Computed values

Compound & Symmetry & Case & Method & Remark & Result & lab value \\
\hline
LiZrSe2 & P-3m1 & - & TM & - & calculated band gap 0.00 eV & - \\
NaMoTl2F6 & Fm-3m & -1% biaxial strain in the (111) plane & hybrid DFT (HSE06) & without LO-TO splitting & highest zone-center phonon frequency 529 cm⁻¹ & - \\
cubic ordered CoSi$_{1.5}$Ge$_{0.5}$ & Pn$\bar{3}$m & - & DFT (r2SCAN) & - & highest zone-centre vibration of the computed cell 359.3 cm⁻¹; energy of mixing from CoSi2 and CoGe2 in the Fm-3m structure 33.92 meV/atom & - \\
Sr2BaBN3 & P4/mmm & - & MACE-MPA-0 (machine-learned potential) & without LO-TO splitting & highest zone-center phonon frequency 1618 cm⁻¹ & - \\
t-HfO$_{2}$ & - & +2% strain along the [110] axis, no transverse cell relaxation & DFT (r2SCAN) & without LO-TO splitting & highest zone-center phonon frequency 655 cm⁻¹ & unstrained HfO2 (monoclinic, P21/c): highest zone-centre phonon = 774 cm⁻¹ (highest Raman-active mode, Raman spectroscopy) \\
orthorhombic K$_{2}$ZrRuO$_{6}$ & Amm2 & - & revTPSS & - & calculated band gap 0.00 eV & - \\
tetragonal IrAu$_{2}$ & I4/mmm & - & DFT (LDA) & - & net magnetic moment 0.00 μB per atom & - \\
tetragonal MgZn$_{2}$Se$_{3}$ & I$\bar{4}$m2 & -2% biaxial strain parallel to (001) & DFT (r2SCAN) & - & calculated smallest direct gap 2.267 eV & - \\
cubic TiNi$_{2}$ & Fd$\bar{3}$m & - & r2SCAN+rVV10 & - & calculated band gap 0.00 eV & - \\
cubic NbCu$_{3}$ & Pm$\bar{3}$m & - & DFT-PBEsol & - & density of states within about 0.2 eV of the Fermi level 1.723 states/eV per atom; mean Fermi velocity 2.036 10⁵ m/s & - \\
CaLaSi2 & Amm2 & - & PET-OMat-S (machine-learned potential) & - & lowest optical phonon at the zone centre (negative if imaginary) 139.6 cm⁻¹ & - \\
orthorhombic Si$_{2}$N$_{2}$O & Cmc2$_{1}$ & -4.5% biaxial strain parallel to (010) & DFT-PBEsol & - & calculated smallest direct gap 5.656 eV & - \\
monoclinic AgZnGaSe$_{3}$ & Cm & - & PET-MAD-S 1.6 (machine-learned potential) & - & formation energy -0.63 eV per atom & - \\
orthorhombic SnGeSiN$_{4}$ & Imma & - & DFT (r2SCAN) & - & mean electron effective mass 0.33 electron masses & - \\
tetragonal TaCu$_{3}$Zn$_{2}$ & P4/mmm & - & DFT (r2SCAN) & - & resistivity times mean free path, ρλ (along c) 18.39 10⁻¹⁶ Ω m² & - \\
trigonal ordered Ge$_{0.125}$Si$_{0.875}$ & P3m1 & -1.5% biaxial strain parallel to (10$\bar{1}$0) & DFT (r2SCAN) & - & energy relative to the unstrained cell 6.636 meV/atom; mean in-plane stress, positive in tension -3.523 GPa & - \\